Computed values

Within r²SCAN+rVV10, tetragonal Ti2OSe2 (space group P4/mmm) is found to have a theoretical band gap of 0.63 eV.
Within r²SCAN+rVV10, tetragonal BaSe2S (space group P-42_1m) is found to have a theoretical band gap of 1.29 eV.
hexagonal Fe2AlSn (space group P6/mmm) was studied in r²SCAN, where its theoretical band gap equals 0.00 eV.
tetragonal CdCr2Te2 (space group P-4m2) was studied in HSE, where its theoretical band gap equals 0.00 eV.
Within GW (G0W0@HSE06), Rb2TlBi2F10 (space group Pmmm) (start: HSE06) is found to have a theoretical band gap of 5.20 eV.
Within r²SCAN+rVV10, orthorhombic Cu3Ga2Sb3 (space group Imm2) is found to have a theoretical band gap of 0.00 eV.
tetragonal Zr3Co4Si4 (space group I4/mmm) was studied in r²SCAN, where its theoretical band gap equals 0.00 eV.
Within r²SCAN+U, monoclinic CaAgCoF6 (space group Cc) is found to have a theoretical band gap of 0.84 eV.
Within HSE, orthorhombic LiAl3Si2N6 (space group Pmc2_1) is found to have a theoretical band gap of 5.02 eV.
Within HSE, Cd3IrO6 (space group P-31c) is found to have a theoretical band gap of 1.55 eV.
Cu3Sb2 (space group P3) (no spin) was studied in r²SCAN+rVV10, where its theoretical band gap equals 0.00 eV.
Within r²SCAN, Y2PtAl (space group Amm2) is found to have a theoretical band gap of 0.00 eV.
triclinic Li22Mg5Mn4N18 (space group P1) was studied in r²SCANh, where its theoretical band gap equals 0.61 eV.
monoclinic AgCo2O4 (space group Cm) was studied in r²SCAN+U, where its theoretical band gap equals 0.73 eV.
Within r²SCAN+U, triclinic NiHf2O6 (space group P-1) is found to have a theoretical band gap of 0.37 eV.
Tl4SiO4 (space group I41/a) was studied in QSGW, where its theoretical band gap equals 4.76 eV.